First-principles data

At the r²SCAN+rVV10 level, VAu5BeSb3 [Cm] shows an average volume per atom of 19.7 Å³ per atom.
At the r²SCAN+rVV10 level, ZnSbCl$_{7}$ [C2] shows an average volume per atom of 26.1 Å³ per atom.